* monoclinic HfO2 [P21/c], C on O's site next to C on O's site: HSE (remark: C_O–C_O(+8) may not be converged; the host may rearrange around C_O–C_O(+8); a level of C_O–C_O may be missing; shallow levels aren't counted) highest charge state in which the defect is stable 8 e
* hexagonal GaN, pair made of calcium substituting for gallium and interstitial hydrogen: HSE (remark: shallow levels aren't counted) highest charge state in which the defect is stable 1 e, minimum stable defect charge q 0 e
* HfZrO4 [Pc], Al on Hf's site next to Ti on Hf's site, an ordered alloy: HSE (remark: Al_Hf–Ti_Hf(+1) can rearrange into a lower defect; Al_Hf–Ti_Hf can rearrange into a lower defect; the host may rearrange around Al_Hf–Ti_Hf(+1); shallow levels aren't counted) highest charge state in which the defect is stable 1 e
* c-Si, pair made of substitutional carbon and interstitial sodium: HSE (remark: shallow levels aren't counted) highest charge state in which the defect is stable 1 e
* 3C-SiC [No. 216], pair made of antisite carbon on the silicon sublattice and interstitial hydrogen: HSE (remark: shallow levels aren't counted) highest charge state in which the defect is stable 1 e, minimum stable defect charge q 0 e
* theta-Al<sub>2</sub>O<sub>3</sub>, pair made of hafnium substituting for aluminum and magnesium substituting for aluminum: HSE (remark: shallow levels aren't counted) highest charge state in which the defect is stable 1 e, minimum stable defect charge q -2 e
* wurtzite ZnO, pair made of lithium substituting for zinc and sulfur substituting for oxygen: HSE (remark: Li_Zn–S_O(+5) can rearrange into a lower defect; Li_Zn–S_O(+5) may not be converged; shallow levels aren't counted) highest charge state in which the defect is stable 5 e
* monoclinic Ga<sub>2</sub>O<sub>3</sub>, pair made of interstitial hydrogen and the oxygen self-interstitial: HSE (remark: shallow levels aren't counted) highest charge state in which the defect is stable 2 e, minimum stable defect charge q -1 e
* quartz (SiO<sub>2</sub>) [No. 154], pair made of carbon substituting for oxygen and interstitial potassium: HSE (remark: C_O–K_i(+3) may not be converged; the host may rearrange around C_O–K_i(+3); shallow levels aren't counted) highest charge state in which the defect is stable 3 e
* Cu<sub>2</sub>O [No. 224], zinc substituting for copper: HSE (remark: shallow levels aren't counted) highest charge state in which the defect is stable 1 e, minimum stable defect charge q -1 e
* c-In<sub>2</sub>O<sub>3</sub>, carbon substituting for oxygen: HSE (remark: C_O(+6) may not be converged; shallow levels aren't counted) highest charge state in which the defect is stable 6 e
* zinc-blende GaAs [No. 216], pair made of magnesium substituting for gallium and silicon substituting for arsenic: HSE (remark: shallow levels aren't counted) highest charge state in which the defect is stable 0 e, minimum stable defect charge q -2 e